{"compound": "MnCuGa", "space_group": "P-6m2", "system": "(11-20) surface, 8.1 Å film", "method": "AM05", "work function [eV]": 4.39}
{"compound": "intermetallic Pt₅Ni₄", "space_group": "#139", "system": "(110) facet, thickness t = 5.7 Å", "method": "r2SCAN meta-GGA", "work function [eV]": 5.32}
{"compound": "Ti₆NO", "space_group": "#163", "system": "(10-11) facet, thickness t = 8.0 Å", "method": "BEEF-vdW", "work function [eV]": 3.41}
{"compound": "intermetallic Co₂Pd", "space_group": "#189", "system": "(10-10) facet, thickness t = 3.9 Å", "method": "HSEsol", "work function [eV]": 4.69}
{"compound": "intermetallic FePtCu₂", "space_group": "#99", "system": "(110) facet, thickness t = 5.7 Å", "method": "DFT-LDA", "work function [eV]": 5.17}
{"compound": "intermetallic Sc₅Co₂In₄", "space_group": "#55", "system": "(100) facet, thickness t = 7.5 Å", "method": "r2SCAN meta-GGA", "work function [eV]": 3.71}
{"compound": "intermetallic Ag₃Al", "space_group": "#166", "system": "(11-20) facet, thickness t = 4.3 Å", "method": "SG4", "work function [eV]": 4.30}
{"compound": "intermetallic V₈W", "space_group": "#139", "system": "(101) facet, thickness t = 11.3 Å", "method": "r2SCAN+D3(BJ)", "work function [eV]": 3.91}
{"compound": "intermetallic FeCoNi₂", "space_group": "#164", "system": "(10-10) facet, thickness t = 6.4 Å", "method": "HSE06 hybrid DFT", "work function [eV]": 5.02}
{"compound": "Au2In", "system": "(101) film, about 9 Å thick", "method": "optB88-vdW", "work function [eV]": 4.86}
{"compound": "strontium arsenide SrAs", "space_group": "#71", "system": "(100) facet, thickness t = 9.1 Å", "method": "rev-vdW-DF2", "remark": "doubtful", "work function [eV]": 2.94}
{"compound": "titanium cobalt selenide TiCo₂Se₃", "space_group": "#11", "system": "2D sheet, 1-layer-thick film", "method": "GAM", "work function [eV]": 4.73}
{"compound": "intermetallic Ti₅Ru₄Al", "space_group": "#123", "system": "(110) facet, thickness t = 8.7 Å", "method": "HSEsol", "work function [eV]": 4.78}
{"compound": "intermetallic Co₄Zn", "space_group": "#87", "system": "(100) facet, thickness t = 8.3 Å", "method": "DFT (PBEsol)", "work function [eV]": 4.56}
{"compound": "Ge3SiC4", "space_group": "Cm", "system": "(010) surface, 9.8 Å film", "method": "mBEEF", "work function [eV]": 5.07}
{"compound": "Y2Rh2In", "space_group": "Immm", "system": "(010) surface, 11.6 Å film", "method": "r2SCAN meta-GGA", "work function [eV]": 3.66}